{"compound": "Hf2WTiC4", "space_group": "R3m", "system": "(11-20) surface, 4.7 Å film", "method": "hybrid DFT (HSE06)", "remark": "doubtful: it includes the strain energy of another functional's geometry", "surface energy σ [J m-2]": 3.7}
{"compound": "CuGeAsS", "space_group": "R3m", "system": "P on the As site (PAs), 25% P", "method": "PBEsol+SOC", "density of states within about 0.4 eV of the Fermi energy [states/eV per atom]": 0.125}
{"compound": "Al2Ni3PdZr2", "space_group": "P3m1", "system": "Sn on the Al site (SnAl) (next to 3 Ni and 3 Pd), 1 in 8", "method": "DFT (PBEsol)", "density of states within about 0.4 eV of the Fermi energy [states/eV per atom]": 0.612}
{"compound": "BiSbSSe2", "space_group": "Pm", "method": "r2SCAN+D3(BJ)", "ρ_calc [g/cm³]": 6.380, "average nearest-neighbor distance [Å]": 2.781, "unit-cell edge length a [Å]": 7.008, "b-axis lattice constant [Å]": 4.039, "unit cell dimension c [Å]": 9.857, "conventional-cell β [deg]": 103.7}
{"compound": "(100) ordered In0.6Al0.4P0.4As0.6 surface", "space_group": "Imm2", "system": "4.1 Å film", "method": "hybrid DFT (HSE06)", "average nearest-neighbor distance [Å]": 2.444, "slab thickness between the outermost nuclei [Å]": 2.968, "shortest interatomic distance [Å]": 2.285}
{"compound": "ordered GeS0.375Se0.125Te0.5", "space_group": "Cm", "method": "DFT (r2SCAN)", "remark": "doubtful: it includes the strain energy of another functional's geometry", "ΔH_f [eV atom⁻¹]": -0.1}
{"compound": "cubic perovskite BaMoO3", "space_group": "Pm-3m", "system": "Na substituting for Ba, 25% Na", "method": "r2SCAN+SOC", "density of states within about 0.4 eV of the Fermi energy [states/eV per atom]": 0.347}
{"compound": "VZr2Se6", "space_group": "R-3", "system": "atomically thin sheet, 1 layer", "method": "rVV10", "net magnetization [μB/atom]": 0.1}
{"compound": "corundum-type V2O3", "system": "S on the O site (S(O)), 1 in 24", "method": "DFT (PBEsol)", "remark": "doubtful: the cells may be in different spin or electronic states, so their differences needn't come from the stated change", "energy of substitution [eV]": 4.3}
{"compound": "(001) In3Pt2Y2 surface", "space_group": "C2/m", "system": "13.6 Å film", "method": "hybrid DFT (HSE06)", "vacuum work function [eV]": 4.0}
{"compound": "Tl2AgNaF6", "space_group": "R3", "system": "Br on the F site (BrF) (2-fold site), 1 in 18", "method": "DD-PBE0", "calculated largest spacing between adjacent energy levels near the Fermi level [eV]": 5.149, "calculated HOMO-LUMO gap [eV]": 5.149}
{"compound": "(100) Ag3PSe4 surface", "space_group": "Pmn2_1", "system": "3.9 Å film", "method": "rVV10", "remark": "doubtful: it includes the strain energy of another functional's geometry", "surface energy σ [J m-2]": 0.5}